First-principles data

initially bare Mo(100), then modified (added N: 10.1 per nm²), recoil ejection of N from the surface, kick along the outward normal to the N atom, which has 5 N-Mo bonds to the surface and is outermost, 0.79 nm² cell at 0 K, one trajectory after a recoil of 7.976 eV | r2SCAN molecular dynamics | N restoring force (t = 5.26 fs): 3.47 eV/Å | N restoring force (t = 11.23 fs): 4.47 eV/Å | N restoring force (t = 17.38 fs): 3.85 eV/Å | N restoring force (t = 27.39 fs): 1.91 eV/Å | N restoring force (t = 43.31 fs): 0.84 eV/Å | N restoring force (t = 62.54 fs): 0.45 eV/Å
GaN(0001), with three Cl for every four top Ga atoms, recoil ejection of N from the surface, kick along the outward normal to the N atom, which has 4 N-Ga bonds to the surface and lies 2.76 Å below the highest atom, 1.05 nm² cell at 0 K, one trajectory after a recoil of 12.44 eV | r2SCAN molecular dynamics | N restoring force (t = 49.71 fs): -0.22 eV/Å | N restoring force (t = 64.56 fs): -0.07 eV/Å | N restoring force (t = 76.51 fs): -0.03 eV/Å | N restoring force (t = 90.89 fs): 0.06 eV/Å